Calculated properties

r2SCAN meta-GGA predicts that Sc4P3Te in P63/mmc has a near-Fermi-level density of states (DOS, window half-width ≈ 0.4 eV) of 0.269 states/eV per atom. r2SCAN-L gives a bismuth atom occupying a scandium lattice site (Bi_Sc) in Zr3ScO in Pm-3m (1 in 8) a near-Fermi-level density of states (DOS, window half-width ≈ 0.4 eV) of 0.973 states/eV per atom.